Simulation summary

Q: What does LDA give for TaNbCN (Pmm2) (lattice parameters set to TaWCN values)?
A: The density of states within about 0.2 eV of the Fermi level is 0.514 states/eV per atom and the mean Fermi velocity is 3.860 10⁵ m/s.

Q: What does SCAN give for Mo$_4$Nb$_2$N$_3$ (C2/m)?
A: The density of states within about 0.2 eV of the Fermi level is 0.566 states/eV per atom.

Q: What does rev-vdW-DF2 give for HgRuP$_2$ (R3m) (at 1.5 gigapascals)?
A: The density of states within about 0.2 eV of the Fermi level is 0.775 states/eV per atom and the mean Fermi velocity is 3.822 10⁵ m/s.

Task: estimate the LDA result for magnesium tin nitride (P$\bar{6}$m2) (remark: doubtful).
Answer: density of states within about 0.2 eV of the Fermi level 0.053 states/eV per atom

Q: What does MS2 give for HfIr$_2$NiSi$_4$ (Pm) (+1.6% isotropic strain within the (010) plane)?
A: The density of states within about 0.2 eV of the Fermi level is 0.516 states/eV per atom.

Q: What does PBEsol give for TaGe (P63/mmc)?
A: The density of states within about 0.2 eV of the Fermi level is 0.802 states/eV per atom and the mean Fermi velocity is 4.248 10⁵ m/s.

Task: estimate the PW91 result for Mn$_2$PI (P$\bar{6}$m2) (remark: not the ground state).
Answer: density of states within about 0.2 eV of the Fermi level 0.588 states/eV per atom, mean Fermi velocity 2.939 10⁵ m/s, spin polarisation near the Fermi level 20.88 % and largest spin moment on one atom 3.937 μB

Task: estimate the PBEsol result for CaHfAu$_2$Sn$_4$ (P4/mmm).
Answer: density of states within about 0.2 eV of the Fermi level 0.484 states/eV per atom